Computed values

[DFT (r2SCAN)] rutile GeO2 [P42/mnm], Ru on Ge's site, in its lowest form at each charge (remark: not checked against measurements): ΔV_rel (q = +1, E_F = E_V) = 4.6 Å³, relaxation volume ΔV_rel of the +1 charge state, Fermi energy at the conduction band edge = 12.9 Å³
[DFT (r2SCAN)] ZnGaInO4 [No. 10], (W_In–Zn_Ga) defect complex, ordered cation arrangement, most stable geometry at each charge q (remark: not checked against measurements): V_rel (q = 0) = 0.3 Å³
[DFT (r2SCAN)] w-AlN, P_N center, ground-state structure at each charge state q (remark: not checked against measurements): ΔV_rel (q = +2, E_F = E_V) = 14.3 Å³, relaxation volume ΔV_rel of the +2 charge state, Fermi energy at the conduction band edge = 27.8 Å³, dE_f/dε_∥ ((001) biaxial strain, tension positive, charge state +2, E_F = E_VBM) = -193 meV/%, minimum ∂E_form/∂ε over orientations, uniaxial tension along [100] with lateral relaxation, charge state +2, Fermi level at E_v = -100 meV/%, maximum strain derivative of the defect formation energy over orientations, uniaxial tension along [100], charge state +2, Fermi level at the VBM = -53 meV/%
[DD-r2SCAN] wurtzite ZnO [No. 186], Co_Zn center, ground-state structure at each charge state q (remark: not checked against measurements): V_rel (q = 0) = 0.5 Å³, slope of the defect formation energy versus biaxial strain in the (001) plane (tensile positive) for charge state 0 = -7 meV/%, formation energy change per unit tensile strain under [100] uniaxial stress, defect charge 0 = -2 meV/%
[DD-r2SCAN] α-Al2O3 [No. 167], (C_Al–V_O) defect complex, ground-state structure at each charge state q (remark: not checked against measurements): ΔV_rel (q = +1, E_F = E_V) = 1.1 Å³, relaxation volume ΔV_rel of the +1 charge state, Fermi energy at the conduction band edge = 9.2 Å³, dE_f/dε_∥ ((001) biaxial strain, tension positive, charge state +1, E_F = E_VBM) = 173 meV/%, minimum ∂E_form/∂ε over orientations, uniaxial tension along [100] with lateral relaxation, charge state +1, Fermi level at E_v = 43 meV/%, maximum strain derivative of the defect formation energy over orientations, uniaxial tension along [100], charge state +1, Fermi level at the VBM = 74 meV/%
[r2SCAN (VASP)] Si [Fd-3m], Ti on Si's site at the extrinsic stacking fault on (111), charge 0: relaxation volume far from the fault = 9.3 Å³
[hybrid DFT (HSE06)] 3C-SiC [F-43m], interstitial H next to interstitial H, in its lowest form at each charge (remark: the pair may not be bound; not checked against measurements): ΔV_rel (q = +2, E_F = E_V) = 4.4 Å³, relaxation volume ΔV_rel of the +2 charge state, Fermi energy at the conduction band edge = 3.6 Å³, dE_f/dε_∥ ((001) biaxial strain, tension positive, charge state +2, E_F = E_VBM) = -85 meV/%, minimum ∂E_form/∂ε over orientations, uniaxial tension along [110] with lateral relaxation, charge state +2, Fermi level at E_v = -84 meV/%, maximum strain derivative of the defect formation energy over orientations, uniaxial tension along [110], charge state +2, Fermi level at the VBM = -6 meV/%
[DFT (r2SCAN)] CoSi [No. 198], oxygen displaced off-center from the cobalt lattice site (remark: it's magnetic in only some functionals): defect relaxation volume (216-site supercell) = 4.0 Å³, minimum interatomic distance between the defect atom and Si = 1.71 Å, off-center displacement of the O defect atom = 1.13 Å, QTAIM charge of the O defect atom = -1.66 e
[DFT (r2SCAN)] AlRe2 [No. 139], Al_Re center: defect relaxation volume (96-site supercell) = 1.1 Å³, Bader charge on the Al antisite = 1.71 e
[DFT (r2SCAN)] zinc-blende AlAs, As_Al center, ground-state structure at each charge state q (remark: not checked against measurements): ΔV_rel (q = +1, E_F = E_V) = 5.9 Å³, relaxation volume ΔV_rel of the +1 charge state, Fermi energy at the conduction band edge = 2.7 Å³, dE_f/dε_∥ ((001) biaxial strain, tension positive, charge state +1, E_F = E_VBM) = -29 meV/%, strain derivative of the defect formation energy under uniaxial tension along [110], charge state +1, Fermi level at the VBM = -14 meV/%
[hybrid DFT (HSE06)] CaF2 [Fm-3m], vacancy of Ca next to a vacancy of F, in its lowest form at each charge (remark: an unsure charge correction; not checked against measurements): ΔV_rel (q = -2, E_F = E_V) = 19.1 Å³, relaxation volume ΔV_rel of the -2 charge state, Fermi energy at the conduction band edge = -5.3 Å³
[hybrid DFT (HSE06)] zinc-blende Si0.5Ge0.5, Mn_i center, alloy with ordered site occupancies, energetically preferred defect structure taken separately for each charge (remark: not checked against measurements): ΔV_rel (q = +1, E_F = E_V) = 9.5 Å³, relaxation volume ΔV_rel of the +1 charge state, Fermi energy at the conduction band edge = 6.7 Å³, dE_f/dε_∥ ((001) biaxial strain, tension positive, charge state +1, E_F = E_VBM) = -66 meV/%, minimum ∂E_form/∂ε over orientations, uniaxial tension along [110] with lateral relaxation, charge state +1, Fermi level at E_v = -36 meV/%, maximum strain derivative of the defect formation energy over orientations, uniaxial tension along [110], charge state +1, Fermi level at the VBM = -27 meV/%
[hybrid DFT (HSE06)] monoclinic HfO2, Cu_i center, at the lowest point of the migration energy curve (remark: not checked against measurements): ΔV_rel (q = +1, E_F = E_V) = 6.1 Å³, relaxation volume ΔV_rel of the +1 charge state, Fermi energy at the conduction band edge = 6.2 Å³
[DFT (PBEsol)] body-centered cubic Nb, Mn_Nb center (remark: this method missed its lab check): relaxation volume = -7.4 Å³
[DFT (r2SCAN)] A-type La2O3, Ge_La center, ground-state structure at each charge state q (remark: not checked against measurements): ΔV_rel (q = -3, E_F = E_V) = 13.8 Å³, relaxation volume ΔV_rel of the -3 charge state, Fermi energy at the conduction band edge = 12.9 Å³, dE_f/dε_∥ ((001) biaxial strain, tension positive, charge state -3, E_F = E_VBM) = -401 meV/%, minimum ∂E_form/∂ε over orientations, uniaxial tension along [100] with lateral relaxation, charge state -3, Fermi level at E_v = -92 meV/%, maximum strain derivative of the defect formation energy over orientations, uniaxial tension along [100], charge state -3, Fermi level at the VBM = -46 meV/%
[r2SCAN (VASP)] ScAl3 [No. 221], Ga replacing Sc at the coherent twin interface with (111) twin plane, reflection twin: relaxation volume far from the fault = 1.4 Å³